First-principles data

* monoclinic Ga₂O₃, Zn_{Ga}–Zr_{Ga} complex, charge +1, spin 1/2, on the Ga site with 4 O at a mean 1.84 Å and the Ga site with 6 O at a mean 2.00 Å, about C1 symmetry, nucleus: Ga with 6 O at 1.92 to 2.06 Å, 2.02 Å from the atom with the most spin: hybrid DFT (HSE06) (remark: the isotropic part lacks core polarization) principal ⁶⁹Ga hyperfine value (smallest in size) -48.1 MHz, principal ⁶⁹Ga hyperfine value (middle in size) -48.2 MHz, principal ⁶⁹Ga hyperfine value (largest in size) -48.6 MHz
* wurtzite GaN, Fe_{Ga}–Mg_{Ga} complex, charge -1, spin 5/2, about Cs symmetry, nucleus: Ga with 4 N at 1.91 to 1.96 Å, 3.21 Å from the atom with the most spin, mean of 2 alike: hybrid DFT (HSE06) (remark: the isotropic part lacks core polarization) principal ⁶⁹Ga hyperfine value (smallest in size) 5.31 MHz, principal ⁶⁹Ga hyperfine value (middle in size) 6.04 MHz, principal ⁶⁹Ga hyperfine value (largest in size) 8.26 MHz